First-principles data

formula & case & functional & shortest aluminum-molybdenum distance [Å] & shortest Al–Al interatomic distance [Å] & Al solute Bader net charge [e] & additional expansion perpendicular to the boundary plane vs. the clean boundary [Å] \\
\hline
aluminum-containing Σ = 13 (431)[-111] symmetrical tilt boundary in body-centred cubic Mo & on Mo sites, solute coverage 3.95 atoms/nm² & r²SCAN & 2.51 & 2.73 & 0.96 & -0.06 \\